First-principles data

[r2SCAN0, of the electrons alone, at long wavelengths] orthorhombic BaO3Pb: optical anisotropy Δn = 0.019, refractive index (RI) = 2.249
[DFT-r2SCAN] orthorhombic Al3La2Pt4 in Cmce: ΔH_f = -1.16 eV atom⁻¹
[DFT-r2SCAN] BaCu3As2 in C2/m: ΔH_f = -0.52 eV atom⁻¹
[DFT-r2SCAN] monoclinic Al2BrGaNa4O12Si3 in Cc: ΔH_f = -2.76 eV atom⁻¹
[DFT-r2SCAN] wurtzite-derived Mg2N3P: ε_∞ (r2SCAN) = 3.97
[Boltzmann equation in r2SCAN+rVV10] rhombohedral InTe2Y in R-3m (remark: without scattering by electrons): max-to-min anisotropy ratio of the phonon thermal conductivity at 300 K from r²SCAN BTE calculations = 1.33, lowest principal lattice thermal conductivity at 300 K from the phonon Boltzmann equation with r2SCAN force constants = 1.12 W/(m·K), average lattice thermal conductivity at 300 K (r2SCAN+rVV10) = 1.37 W/(m·K)
[phonons at Γ and the response to a field (r2SCAN)] tetragonal BeCdGe2P4 in I-4: total (electronic + ionic) dielectric constant passed to AMSET = 12.1, effective POP energy = 45 meV
[DFT-r2SCAN] tetragonal Se4Zr5 in I4/m: electron-phonon resistivity at 300 K along the direction of highest conductivity = 95.83 uOhm cm